Calculated properties

| Crystal | Space group | System | Theory | Remark | Result | measured |
|---|---|---|---|---|---|---|
| Mg2BeO3 | C2/c | - | DFT-HSE06 | - | average volume per atom 10 Å3/atom | - |
| Ru3Ir | R-3m | (0001) surface | DFT-r2SCAN | on (0001), next to Ir | E<sub>a</sub>(H<sub>2</sub>O(g) dissociative adsorption, r2SCAN) 0.55 eV; E<sub>a</sub>(H<sub>2</sub>O* dissociation, r2SCAN) 0.93 eV; r2SCAN transition-state energy for H<sub>2</sub>O dissociation 0.55 eV; E<sub>FS</sub>(H<sub>2</sub>O dissociation, adjacent fragments, r²SCAN) 0.05 eV | - |
| Al<sub>6</sub>Zn<sub>2</sub>Cu<sub>3</sub>Li<sub>3</sub>SeS<sub>13</sub> | P1 | - | DFT-HSE06 | - | formation energy per atom -1.2 eV per atom | - |
| BiCdSb | P1 | - | r2SCAN+rVV10 | - | total magnetic moment per atom 0.0 μB per atom | - |
| Pa<sub>3</sub>InO<sub>8</sub>(0001) slab | R-3m | - | r2SCAN+rVV10 | - | surface formation energy 0.2 J/m2 | - |
| La<sub>2</sub>SrO<sub>3</sub>S | R3m | - | DD-r2SCANH with spin-orbit coupling | - | computed energy band gap 4.8 eV | - |
| Co2Ni3P3 | I4/mmm | (001) surface, slab: large | RPBE | - | ΔE_H (RPBE) -0.17 eV; ΔE_S (RPBE) -0.08 eV; RPBE adsorption energy difference E<sub>ads</sub>(H) − E<sub>ads</sub>(S) -0.08 eV | - |
| Ir<sub>2</sub>RuCsAs<sub>3</sub>(101) slab | P2<sub>1</sub>/m | - | DFT-r2SCAN | - | workfunction 3.5 eV | - |
| TlInS<sub>2</sub> (thallium indium disulfide) | P2<sub>1</sub>2<sub>1</sub>2<sub>1</sub> | - | evGW0 | - | computed energy band gap 2.9 eV | TlInS2 (C2/c): band gap = 2.2 eV (indirect) |
| TiCrIn5 | Cmmm | - | DFT-r2SCAN | - | elastic shear modulus 33 GPa; E-modulus 85 GPa | - |
| CuRu3O12 | R3c | - | r2SCAN+U | the magnetic order is undecided | largest atomic magnetic moment 0.15 μB; magnetic polarization J 0.04 T | - |
| MoCu<sub>2</sub>O<sub>4</sub> | Fddd | - | DFT-r2SCAN | - | ρ<sub>calc</sub> 4.64 g/cc; decomposition energy ΔE<sub>d</sub> (compound minus competing phases) 52 meV per atom; E<sub>coh</sub> 4.90 eV per atom | - |